1. transition state of the gas-phase reaction CoCp2 + Si(OH)3(Si(OH)3) → Co(Si(OH)3)Cp + Si(OH)3(cyclo[CHCHCHCHCH]), doublet path, step 1 of 2; second reactant: a molecular model of an oxygen vacancy, which is an Si-Si bond; surface modeled: silica: ωB97X-D3(BJ) (remark: another of the model's groups binds in the highest saddle, which may lie too low) Si-C distance (bond that the reaction forms) 3.16 Å, Si-C Mayer bond order (bond that the reaction forms) 0.03